DFT results

- CdSb2I2 (R-3m, rhombohedral): hybrid DFT (HSE06) computed lowest direct bandgap 1.49 eV
- bismuth sulfide (Pnma, orthorhombic): HSE06+D3 computed lowest direct bandgap 1.92 eV, density 7.23 g cm⁻³, formation energy with respect to competing phases -90 meV/atom; vs experimental value: density = 6.78 g/cm³ (orthorhombic, 298 K); Bi2S3 (Pnma): smallest direct gap = 1.7 eV (electrodeposited film)
- Mg3TeSe2 (P63/mmc): hybrid DFT (HSE06) computed lowest direct bandgap 2.18 eV
- BiSbTe2Se (R3m, rhombohedral): hybrid DFT (HSE06) computed lowest direct bandgap 0.73 eV